Computed values

With r2SCANh, we obtain for Li2Ag2MgBeSi2S8 in P1 a calculated band gap of 4.09 eV.
Calculations on monoclinic Y4O5 in C2, no. 5 with r2SCAN+rVV10 yield a calculated band gap of 0.39 eV.
Calculations on monoclinic Ba2OsC2 in C2/m, no. 12 with r2SCAN yield a calculated band gap of 0.17 eV.
Calculations on monoclinic Zr8O3N2 in C2/m, no. 12 with r2SCAN yield a calculated band gap of 0.00 eV.